| crystal | symmetry | case | theory | remark | result |
|---|---|---|---|---|---|
| IGZO (InGaZnO4) | P2/m | Mn(Ga), cation-ordered structure, lowest-energy configuration for each charge state | DFT-r2SCAN | the supercell may bias an open shell's anisotropy; not checked against measurements | minimum principal component of the elastic dipole tensor, charge state -1, Fermi level at the valence band maximum (positive for expansion) 2.0 eV; second-largest principal value of the elastic dipole tensor Pij at q = -1 with the Fermi level at the valence band edge (positive sign for expansion) 5.4 eV; maximum eigenvalue of the elastic dipole tensor Pij for q = -1 and EF = E_VBM (positive = expansive) 8.6 eV |
| unpassivated monoclinic ZrO2(-111) surface | - | reaction Hf(NMe2)3* → Hf(NMe2)2* + NMe2* (further dissociation; following Hf(NMe2)4 → Hf(NMe2)3* + NMe2*; the grafted Hf is bonded to three O of the surface), periodic surface cell, 1.33 nm² | r2SCAN+rVV10 | - | length of the newly formed N-Zr bond in the product 2.13 Å |